Calculated properties

Compound; Space group; System; Method; Remark; Result
Al8 Cu4 Tb1; I4/mmm; -; r2SCAN meta-GGA; -; bulk modulus 114 GPa
Sc3Te2Se2; C2/m; -; Meep, on r2SCAN+rVV10; -; "wire-grid extinction ratio at 193 nm 25.6 dB; wire-grid transmittance at 193 nm 28 %"
Ga3 Nb2; P4/m; -; r2SCAN meta-GGA; -; volume 16 Å³/atom
In4 La3 Mg7; C2/m; (201) surface; r2SCAN+rVV10; -; work function 3.2 eV
As1 Te1 Y1; Pnma; -; G₀W₀@r2SCAN (with r2SCAN's spin-orbit coupling added); -; "calculated least direct gap by G0W0 with spin-orbit coupling 0.56 eV; calculated excess of the least direct gap over the band gap by G0W0 with spin-orbit coupling 0.03 eV"
As1 Cu1 H1 Tb1; P4/nmm; -; r2SCAN, with independent particles; -; "film's extinction coefficient k at 365 nm 2.02; film's refractive index n at 365 nm 2.93"
Cr1 Mn2 O6 Sb1; P21/c; -; Boltzmann equation in the hybrid HSE06; -; "share of the lattice thermal conductivity that is tunnelling between modes at 300 K by the Boltzmann equation in HSE06 12.74 %; mean width of the phonons, as a share of their frequency, at 300 K by the Boltzmann equation in HSE06 2.60 %"
rock-salt BaPo; -; -; a fit to the RPA's screening (on r2SCAN's bands); -; inverse range of the screening 1.11 Å⁻¹
Au12 Sn6 Tl1; R-3; -; time-dependent r2SCAN; -; main peak of electron energy loss by TDDFT 18.3 eV
Cu2CdSiTe2Se2; Fmm2; -; strained cells' levels (r2SCAN, without spin-orbit coupling); -; electrons' deformation potential 4.6 eV
Ga1 Mg2 O6 Sb1; R3; -; r2SCAN meta-GGA; -; lattice thermal conductivity in its best direction at 300 K by the Boltzmann equation in r2SCAN 13.64 W/(m K)
Na2PtO2; Immm; temperature: 300, mass of: Na, mass: 108.0; Boltzmann equation in r2SCAN, with Na's mass set to 108; -; "mean lattice thermal conductivity at 300 K by the Boltzmann equation in r2SCAN, with one element's mass changed 10.68 W/(m K); lattice thermal conductivity in its best direction at 300 K by the Boltzmann equation in r2SCAN, with one element's mass changed 21.27 W/(m K); lattice thermal conductivity in its worst direction at 300 K by the Boltzmann equation in r2SCAN, with one element's mass changed 4.75 W/(m K); ratio of the best direction's lattice thermal conductivity to the worst's at 300 K by the Boltzmann equation in r2SCAN, with one element's mass changed 4.48; mean lattice thermal conductivity with one isotope of each element at 300 K by the Boltzmann equation in r2SCAN, with one element's mass changed 10.74 W/(m K); mean width of the phonons, as a share of their frequency, at 300 K by the Boltzmann equation in r2SCAN, with one element's mass changed 1.74 %"
Li2TiTeO6; Pnn2; -; r2SCAN with independent particles and HSE06's gap, where absorption reaches 1 per μm; 0.40 eV above the gap; photon energy at which absorption reaches 1 per μm 4.73 eV
Bi3 In3 La2; Pmmm; (111) surface; r2SCAN+rVV10; -; work function 3.6 eV
Dy2Cr2Fe12Al3; R-3m; -; r2SCAN meta-GGA; -; "shear modulus 64 GPa; Young's modulus 163 GPa"
FeOsSi2; P21; -; r2SCAN, Reuss's bound at 300 K; -; Reuss bulk modulus at 300 K by r2SCAN 209.3 GPa
Fe3 Ga1 Si2; P4/mmm; (110) surface, spin-paired calculation; r2SCAN meta-GGA; -; work function 4.8 eV
ZrNbHgC; P63mc; -; r2SCAN meta-GGA; -; magnetic moment 0.0 μB/atom
pyrite-type RhSe2; Pa-3; -; r2SCAN meta-GGA; -; magnetic moment 0.0 μB/atom
Cu2ZnSiTe4; I-4; temperature: 300, grain: 50; Boltzmann equation in r2SCAN; -; "mean lattice thermal conductivity at 300 K by the Boltzmann equation in r2SCAN 7.80 W/(m K); lattice thermal conductivity in its worst direction at 300 K by the Boltzmann equation in r2SCAN 7.72 W/(m K); ratio of the best direction's lattice thermal conductivity to the worst's at 300 K by the Boltzmann equation in r2SCAN 1.02; mean width of the phonons, as a share of their frequency, at 300 K by the Boltzmann equation in r2SCAN 1.13 %; share of the lattice thermal conductivity that is tunnelling between modes at 300 K by the Boltzmann equation in r2SCAN 1.04 %; mean lattice thermal conductivity in r2SCAN at 300 K in grains of 50 nm 2.8 W/(m K)"
N3 V1 Zn2; Cmc21; -; Boltzmann equation in r2SCAN; -; "mean lattice thermal conductivity at 300 K by the Boltzmann equation in r2SCAN 27.56 W/(m K); lattice thermal conductivity in its worst direction at 300 K by the Boltzmann equation in r2SCAN 26.92 W/(m K); ratio of the best direction's lattice thermal conductivity to the worst's at 300 K by the Boltzmann equation in r2SCAN 1.06; mean width of the phonons, as a share of their frequency, at 300 K by the Boltzmann equation in r2SCAN 1.28 %; share of the lattice thermal conductivity that is tunnelling between modes at 300 K by the Boltzmann equation in r2SCAN 0.67 %"
Mo1 Ta7; P4/mmm; -; r2SCAN+rVV10, from the optical spectrum; -; plasma energy of the free electrons 7.71 eV
Na2 S3 U1; C2/m; -; r2SCAN meta-GGA; -; formation energy -1.7 eV/atom
Au1 Mg4 Sn1; Pnma; -; r2SCAN meta-GGA; -; "shear modulus 21 GPa; Young's modulus 56 GPa"
C1 Ga3 N3 Si1; P3m1; -; r2SCAN+rVV10; -; bulk modulus 208 GPa
As1 C2 Sc4; Cmcm; -; DFT (PBEsol); -; volume 16 Å³/atom
Ag2SiTe2S; Cmc21; -; r2SCAN+rVV10; -; "density-of-states mass of the electrons 0.21 mₑ; density-of-states mass of the holes 1.35 mₑ; electrons' least distance to the next band, among the states near their edge 0.38 eV; electron mass in the lightest direction 0.12 mₑ; electron mass in the heaviest direction 0.32 mₑ; distance from the electrons' edge to the other spin's 0.00 eV"
coloradoite (HgTe); -; temperature: 300; Boltzmann equation in r2SCAN+rVV10; -; mean width of the phonons, as a share of their frequency, at 300 K by the Boltzmann equation in r2SCAN 10.47 %
Bi2 O5 Ti1; Cmc21; -; r2SCAN+rVV10, without spin-orbit coupling, averaged at 300 K, over all directions; -; mean hole mass 1.81 mₑ
As1 La3 S6; Cmc21; -; HSE06, with r2SCAN's spin-orbit correction; -; calculated band gap in the photodiode 2.61 eV
ruarsite (RuAsS); -; (11-1) surface; r2SCAN+rVV10; may be polar; surface energy 1.7 J/m2
Na3Ga3Te2O12; Ia-3d; -; r2SCANh; without LO-TO splitting; highest zone-center phonon 862 cm-1